DFT results

## TiCpCl adsorbed on N/Ti-terminated TiN(100)
optB88-vdW//rev-vdW-DF2 results
remark: the same calculation in rev-vdW-DF2 missed its lab check
energy of formation from Ti(s), CH$_4$(g), HCl(g) and H$_2$(g): 2.02 eV

## Cl_i defect in amorphous In-Ga-Zn oxide, cation ratio In:Ga:Zn = 1:3:2, at a site where it rests at charge -1 as a chloride ion, with Cl bonded to Zn at 2.56 Å, In at 2.56 Å, Zn at 2.65 Å, Zn at 2.74 Å, Fermi level at the conduction band minimum, against ½Cl2
r2SCAN results
remark: a learned potential made the glass; not checked against measurements; one site in one model
formation energy at charge -1: -0.56 eV

## NiCl adsorbed on Ni(111)
r2SCAN+rVV10//rev-vdW-DF2 results
remark: the same calculation in rev-vdW-DF2 missed its lab check
formation energy referenced to solid Ni and gas-phase HCl and H$_2$: -0.40 eV

## Al(CH$_3$)F on Mo(321)
rev-vdW-DF2 results
remark: this method missed its lab check
energy of formation from Al(s), CH$_4$(g), HF(g) and H$_2$(g): -2.76 eV

## SiHF$_2$–NiSi(010) adsorption system (nickel/silicon surface termination, Miller indices in the b < a < c setting)
optB88-vdW//rev-vdW-DF2 results
remark: the same calculation in rev-vdW-DF2 missed its lab check
ΔE$_{form}$ with HF, SiH$_4$ and H$_2$ gases as the energy reference: -3.37 eV

## CHCHCCHCH adsorbed on the Si-terminated HfSi(210) surface (b < c < a)
r2SCAN+rVV10//rev-vdW-DF2 results
remark: the same calculation in rev-vdW-DF2 missed its lab check
ΔE$_{form}$ (ref. CH$_4$(g) and H$_2$(g)): 5.77 eV

## Mo(HN(CH3)2)(N(CH3)2)2(NH2) adsorbed on Mo/N-terminated β-Mo2N(001)
RPBE//rev-vdW-DF2 results
remark: the same calculation in rev-vdW-DF2 missed its lab check
energy of formation from Mo(s), CH$_4$(g), NH$_3$(g) and H$_2$(g): 6.56 eV

## CF$_2$C(O)CHC(CF$_2$)O on Cu(111)
RPBE//rev-vdW-DF2 results
remark: the same calculation in rev-vdW-DF2 missed its lab check
formation energy relative to H$_2$O(g), CH$_4$(g), HF(g) and H$_2$(g): 13.18 eV

## interstitial H near the interface of HfO2/SiO2 on Si0.75Ge0.25(001) strained to Si, 0.6 Å into the amorphous SiO2 from interface 4, the lower (001) face of Si0.75Ge0.25 against SiO2, bonded to 2 Si at charge +1, bonded to 1 Si at charge -1, Fermi level at the VBM of Si0.75Ge0.25, against H2 molecules
r2SCAN results
remark: one site in one model; a lower state of another sort isn't counted; not checked against measurements
formation energy of the defect with charge q = 0: 1.55 eV

## Ru(C$_2$H$_4$) on Ru(0001)
r2SCAN+rVV10//rev-vdW-DF2 results
remark: the same calculation in rev-vdW-DF2 missed its lab check
formation energy referenced to solid Ru and gas-phase CH$_4$ and H$_2$: 2.27 eV

## hydrogen interstitial near the heterointerface of an amorphous SiO$_2$ film on amorphous InGaZnO$_4$, host a-InGaZnO$_4$, depth from interface 1: 0.9 Å, bonded neighbors: 1 O at q = +1, 2 Ga at q = -1, Fermi level: VBM of a-InGaZnO$_4$, reservoir: H$_2$ molecules
HISS results
remark: one site in one model; not checked against measurements
formation energy of the defect with charge q = +1: -4.00 eV
formation energy of the defect with charge q = 0: 2.57 eV
formation energy of the defect with charge q = -1: 4.85 eV

## nitrogen substituting for oxygen in amorphous InGaZnO$_4$ with a low density of 5.24 g/cm³, site: O, original coordination: 2 Ga (1.81, 1.85 Å) + 1 Zn (2.01 Å), Fermi level: CBM, reference states: ½N$_2$ and ½O$_2$
HISS results
remark: a learned potential made the glass; not checked against measurements, and a related check on crystals missed; one site in one model; may include the glass's own relaxation
formation energy at charge +1: 6.51 eV